Within PET-OMat-S (machine-learned potential), Pb4S3Se [C2/m] is found to have a G_H of 25.24 GPa, a polycrystalline Young's modulus (Hill) of 64.67 GPa, a ν_H of 0.281, an aggregate compressional wave velocity V_P of 3.325 km s⁻¹, a transverse elastic wave velocity in the polycrystal of 1.835 km s⁻¹ and an elastic Debye temperature θ_D of 200.9 K.
Within MACE-MPA-0 (machine-learned potential), Sr2Cu2TiSe5 [C2/m] is found to have a G_H of 22.66 GPa, a polycrystalline Young's modulus (Hill) of 58.21 GPa, a ν_H of 0.284, an aggregate compressional wave velocity V_P of 3.774 km s⁻¹, a transverse elastic wave velocity in the polycrystal of 2.071 km s⁻¹ and an elastic Debye temperature θ_D of 240.3 K.
Within DFT-PBEsol, HfNbN2 [P63/mmc] is found to have a G_H of 142.9 GPa, a polycrystalline Young's modulus (Hill) of 370.7 GPa, a C11 of 495.4 GPa, a C12 of 189.6 GPa, a C13 of 212.6 GPa and a C33 of 526.2 GPa.
Within DFT-PBEsol, SrZn2As2 [P-3m1] is found to have a G_H of 32.05 GPa, a polycrystalline Young's modulus (Hill) of 81.84 GPa, a C11 of 122.7 GPa, a C12 of 33.53 GPa and a C13 of 32.54 GPa.
LaLuCu2O2S2 [P4mm] was studied in MACE-MPA-0+D3(BJ) (machine-learned potential), where its G_H equals 30.80 GPa, its polycrystalline Young's modulus (Hill) equals 83.61 GPa, its C11 equals 179.7 GPa, its C12 equals 50.89 GPa, its C13 equals 66.12 GPa and its C33 equals 153.4 GPa.
Within PBEsol+D3, BaOCl [C2/m] is found to have a G_H of 13.93 GPa, a polycrystalline Young's modulus (Hill) of 37.07 GPa and a ν_H of 0.331.
Within optPBE-vdW, Be2ZnCdTe4 [Pm] is found to have a G_H of 24.46 GPa, a polycrystalline Young's modulus (Hill) of 62.20 GPa, a ν_H of 0.272, an aggregate compressional wave velocity V_P of 3.838 km s⁻¹ and a transverse elastic wave velocity in the polycrystal of 2.150 km s⁻¹.
Within PET-OMat-S (machine-learned potential), LuZr3 [P4/mmm] is found to have a G_H of 23.51 GPa, a polycrystalline Young's modulus (Hill) of 63.23 GPa, a C11 of 109.4 GPa, a C12 of 38.37 GPa, a C13 of 59.09 GPa and a C33 of 80.88 GPa.
Within DFT-PBEsol, ScYN2 [P2/m] is found to have a G_H of 138.9 GPa, a polycrystalline Young's modulus (Hill) of 333.4 GPa, a ν_H of 0.201, an aggregate compressional wave velocity V_P of 8.393 km s⁻¹, a transverse elastic wave velocity in the polycrystal of 5.137 km s⁻¹ and an elastic Debye temperature θ_D of 722.4 K.
Within DFT-r2SCAN, CdSnAsSb [I212121] is found to have a G_H of 21.97 GPa, a polycrystalline Young's modulus (Hill) of 57.20 GPa, a ν_H of 0.302, an aggregate compressional wave velocity V_P of 3.712 km s⁻¹, a transverse elastic wave velocity in the polycrystal of 1.977 km s⁻¹ and an elastic Debye temperature θ_D of 208.0 K.
Within PET-OMat-S (machine-learned potential), Ta4RhAu3 [I4/mmm] is found to have a G_H of 82.83 GPa, a polycrystalline Young's modulus (Hill) of 218.4 GPa, a frequency of the highest optical mode at Γ in the computed cell of 179.8 cm^-1, a TaRh–TaAu mixing energy (P4/mmm endmembers as reference) of -6.683 meV per atom, a ν_H of 0.318 and an aggregate compressional wave velocity V_P of 4.246 km s⁻¹.
Within DFT-PBEsol, Hg4S2SeTe [P-4m2] is found to have a G_H of 12.70 GPa, a polycrystalline Young's modulus (Hill) of 35.26 GPa, a C11 of 78.51 GPa, a C12 of 32.87 GPa, a C13 of 46.66 GPa and a C33 of 61.97 GPa.
Within DFT-PBEsol, KNaSnF6 [P312] is found to have a G_H of 10.36 GPa, a polycrystalline Young's modulus (Hill) of 26.83 GPa, a C11 of 44.05 GPa, a C12 of 22.41 GPa and a C13 of 14.18 GPa.
CsCP [R3m] was studied in DFT (LDA), where its G_H equals 2.35 GPa, its polycrystalline Young's modulus (Hill) equals 6.60 GPa, its frequency of the highest optical mode at Γ in the computed cell equals 1220 cm^-1, its ν_H equals 0.405, its aggregate compressional wave velocity V_P equals 2.328 km s⁻¹ and its transverse elastic wave velocity in the polycrystal equals 0.931 km s⁻¹.
Within PET-OMat-S (machine-learned potential), Mg2Hg4Se3S3 [P1] is found to have a G_H of 15.86 GPa, a polycrystalline Young's modulus (Hill) of 42.74 GPa, a frequency of the highest optical mode at Γ in the computed cell of 324.9 cm^-1, a MgHg2S3–MgHg2Se3 mixing energy (Imm2 endmembers as reference) of -3.561 meV per atom, a ν_H of 0.347 and an aggregate compressional wave velocity V_P of 3.366 km s⁻¹.
Within PET-OMAD-S (machine-learned potential), GaAl4As3Bi2 [R3m] is found to have a G_H of 26.24 GPa, a polycrystalline Young's modulus (Hill) of 67.49 GPa, a C11 of 89.33 GPa, a C12 of 34.01 GPa, a C13 of 30.50 GPa and a C33 of 105.1 GPa.
Within PET-OMat-S (machine-learned potential), stannite Ag2ZnGeS4 is found to have a G_H of 21.73 GPa, a polycrystalline Young's modulus (Hill) of 58.09 GPa, a C11 of 72.25 GPa, a C12 of 48.92 GPa, a C13 of 51.11 GPa and a C33 of 91.02 GPa.
lithium zirconium chloride (Li2ZrCl6) [R-3] was studied in rev-vdW-DF2, where its G_H equals 11.24 GPa, its polycrystalline Young's modulus (Hill) equals 28.09 GPa, its C11 equals 47.86 GPa, its C12 equals 13.17 GPa and its C13 equals 6.56 GPa.
magnesium nitride (Mg3N2) [P63/mmc] was studied in DFT-PBEsol, where its G_H equals 73.68 GPa, its polycrystalline Young's modulus (Hill) equals 181.5 GPa, its C11 equals 211.2 GPa, its C12 equals 94.31 GPa and its C13 equals 48.83 GPa.
Within DFT-PBEsol, B4P2BiSb [P-4m2] is found to have a G_H of 99.60 GPa, a polycrystalline Young's modulus (Hill) of 236.3 GPa, a C11 of 278.5 GPa, a C12 of 27.45 GPa, a C13 of 69.62 GPa and a C33 of 238.5 GPa.
Within PET-OMat-S (machine-learned potential), WTaGe2Si2 [Amm2] is found to have a G_H of 130.2 GPa, a polycrystalline Young's modulus (Hill) of 311.9 GPa, a ν_H of 0.197, an aggregate compressional wave velocity V_P of 5.758 km s⁻¹, a transverse elastic wave velocity in the polycrystal of 3.536 km s⁻¹ and an elastic Debye temperature θ_D of 470.6 K.
Within PET-OMAD-S (machine-learned potential), TiRhPdCu [Pmmm] is found to have a G_H of 88.95 GPa, a polycrystalline Young's modulus (Hill) of 231.1 GPa, a ν_H of 0.299, an aggregate compressional wave velocity V_P of 5.599 km s⁻¹, a transverse elastic wave velocity in the polycrystal of 2.999 km s⁻¹ and an elastic Debye temperature θ_D of 419.2 K.
Within PET-OMAD-S (machine-learned potential), CuBS2 [I-42d] is found to have a G_H of 63.51 GPa, a polycrystalline Young's modulus (Hill) of 162.3 GPa, a C11 of 183.8 GPa, a C12 of 95.07 GPa, a C13 of 92.54 GPa and a C33 of 169.2 GPa.
Experiment gives Y2O3 (Ia-3) a shear modulus of 65.9 GPa (ceramic, dynamic elastic sphere resonance) and a Young's modulus of 170 GPa (ceramic). Within DFT-r2SCAN, yttria (Y2O3) [R-3c] is found to have a G_H of 66.76 GPa, a polycrystalline Young's modulus (Hill) of 174.2 GPa, a C11 of 271.6 GPa, a C12 of 135.3 GPa, a C13 of 95.12 GPa and a C33 of 182.8 GPa.
Within MACE-MPA-0 (machine-learned potential), InB3P2Sb2 [C2] is found to have a G_H of 27.05 GPa, a polycrystalline Young's modulus (Hill) of 73.75 GPa, a ν_H of 0.363, an empirical-model Hv of 4.084 GPa, an aggregate compressional wave velocity V_P of 4.903 km s⁻¹ and a transverse elastic wave velocity in the polycrystal of 2.272 km s⁻¹.
Within PET-MAD-S 1.6 (machine-learned potential), HfPbGe2O8 [Cmm2] is found to have a G_H of 100.6 GPa, a polycrystalline Young's modulus (Hill) of 259.3 GPa, a ν_H of 0.289, an aggregate compressional wave velocity V_P of 6.452 km s⁻¹, a transverse elastic wave velocity in the polycrystal of 3.516 km s⁻¹ and an elastic Debye temperature θ_D of 521.8 K.
Within MACE-MPA-0 (machine-learned potential), Ti5MoCo4 [P4/mmm] is found to have a G_H of 47.61 GPa, a polycrystalline Young's modulus (Hill) of 130.2 GPa, a C11 of 232.0 GPa, a C12 of 151.2 GPa, a C13 of 121.7 GPa and a C33 of 221.6 GPa.
Within PET-OMat-S (machine-learned potential), TaIrCu4 [F-43m] is found to have a G_H of 85.24 GPa, a polycrystalline Young's modulus (Hill) of 223.8 GPa, a C11 of 328.5 GPa, a C12 of 134.1 GPa, a C44 of 78.08 GPa and a ν_H of 0.312.
Within DFT-PBEsol, RbKLi2Te2 [P4mm] is found to have a G_H of 11.70 GPa, a polycrystalline Young's modulus (Hill) of 29.46 GPa, a C11 of 40.45 GPa, a C12 of 8.64 GPa and a C13 of 13.91 GPa.
Within GFN1-xTB (tight binding), In3P2As [Imm2] is found to have a G_H of 21.26 GPa, a polycrystalline Young's modulus (Hill) of 57.27 GPa, a ν_H of 0.347, an empirical-model Hv of 3.210 GPa, an aggregate compressional wave velocity V_P of 4.288 km s⁻¹ and a transverse elastic wave velocity in the polycrystal of 2.076 km s⁻¹.
Sc3IrGa2Al3 [P-62m] was studied in PET-OMat-S (machine-learned potential), where its G_H equals 67.39 GPa, its polycrystalline Young's modulus (Hill) equals 164.7 GPa, its C11 equals 175.7 GPa, its C12 equals 45.67 GPa, its C13 equals 71.03 GPa and its C33 equals 160.9 GPa.
Y2PdSn3 [Cm] was studied in MACE-MPA-0 (machine-learned potential), where its G_H equals 25.99 GPa, its polycrystalline Young's modulus (Hill) equals 69.03 GPa, its ν_H equals 0.328, its aggregate compressional wave velocity V_P equals 3.758 km s⁻¹, its transverse elastic wave velocity in the polycrystal equals 1.901 km s⁻¹ and its elastic Debye temperature θ_D equals 218.0 K.